Formula  Symmetry  Theory  Result
PtNiAl3  P3m1  SevenNet-l3i5 (machine-learned potential)  Hill-averaged shear modulus GH 48.92 GPa; VRH Young's modulus 132.6 GPa; elastic stiffness constant C11 215.9 GPa; elastic stiffness constant C12 124.1 GPa; elastic stiffness constant C13 107.2 GPa; elastic stiffness constant C33 267.1 GPa
KNaSe  F-43m  GGA-PBEsol  Hill-averaged shear modulus GH 7.85 GPa; VRH Young's modulus 20.90 GPa; alloy formation enthalpy from the Fm-3m parent compounds K2Se and Na2Se 46.08 meV per atom
Ba3In2Sb4  C2/m  SevenNet-0 (machine-learned potential)  Hill-averaged shear modulus GH 7.60 GPa; VRH Young's modulus 20.51 GPa; maximum zone-centre vibrational frequency of the computational cell 109.3 1/cm
Zn2SO  P4/mmm  MACE-MPA-0 (machine-learned potential)  Hill-averaged shear modulus GH 49.75 GPa; VRH Young's modulus 127.3 GPa; elastic stiffness constant C11 182.6 GPa; elastic stiffness constant C12 49.72 GPa; elastic stiffness constant C13 56.80 GPa; elastic stiffness constant C33 173.4 GPa
AgInTeSe  Pmm2  r²SCAN  Hill-averaged shear modulus GH 13.57 GPa; VRH Young's modulus 37.08 GPa; alloy formation enthalpy from the P-4m2 parent compounds AgInTe2 and AgInSe2 13.88 meV per atom; polycrystalline Poisson's ratio ν (Hill average) 0.366; polycrystalline longitudinal elastic wave velocity vl 3.337 km s⁻¹; aggregate shear-wave velocity VS 1.536 km s⁻¹
CoAgAl2  P4/mmm  PET-OMat-S (machine-learned potential)  Hill-averaged shear modulus GH 50.26 GPa; VRH Young's modulus 131.7 GPa; elastic stiffness constant C11 188.3 GPa; elastic stiffness constant C12 92.01 GPa; elastic stiffness constant C13 95.51 GPa; elastic stiffness constant C33 124.2 GPa
Al2In2PAs3  Amm2  LDA  Hill-averaged shear modulus GH 35.86 GPa; VRH Young's modulus 91.84 GPa; alloy formation enthalpy from the Amm2 parent compounds In4PAs3 and Al4PAs3 11.74 meV per atom; polycrystalline Poisson's ratio ν (Hill average) 0.281; HV (empirical estimate) 5.414 GPa; polycrystalline longitudinal elastic wave velocity vl 5.034 km s⁻¹
IrPd2NiGe2  P-4m2  PET-OMat-S (machine-learned potential)  Hill-averaged shear modulus GH 41.01 GPa; VRH Young's modulus 113.4 GPa; elastic stiffness constant C11 196.8 GPa; elastic stiffness constant C12 132.3 GPa; elastic stiffness constant C13 130.7 GPa; elastic stiffness constant C33 295.7 GPa